First-principles data

crystal	system	functional	remark	result
loss of the acetylacetonate ligand from Al(N(CH<sub>3</sub>)<sub>2</sub>)(acac)* to give Al(N(CH<sub>3</sub>)<sub>2</sub>)* and acac* on Al/Ru-terminated RuAl(110)	acac: acetylacetonate	rev-vdW-DF2	DFT didn't follow the whole path	Al-O bond length in the transition state (breaking bond) 2.70 angstrom; magnitude of the imaginary frequency at the transition state in the rigid-slab approximation 78 cm-1; net Bader charge on the adsorbate in the activated complex -0.73 e; zero-point energy correction to the forward activation energy -0.09 eV
the reaction Al(hfac)Cl* → AlCl* + hfac* on Al/Cu-terminated η2-CuAl(001) (axes b < c < a)	hfac: hexafluoroacetylacetonate	rev-vdW-DF2	the saddle has no imaginary mode on a rigid slab; the barrier may be too low, as DFT didn't follow the whole path	Al-O bond length in the transition state (breaking bond) 4.03 angstrom; net Bader charge on the adsorbate in the activated complex -2.16 e; zero-point energy correction to the forward activation energy -0.05 eV